Calculated properties

(010)-oriented Ag2Co(SO4)F3 surface (P1)
functional: DFT-r2SCAN
remark: perhaps lowered by a distortion
surface energy: 0.32 J/m²